First-principles data

According to r²SCAN, Hf2ZrSnTi4O16 in C2 (remark: doubtful: the cell and its end members may not have kept one structure) has an alloy formation enthalpy from the I-4 parent compounds HfZrTi2O8 and HfSnTi2O8 of -0.200 meV/atom.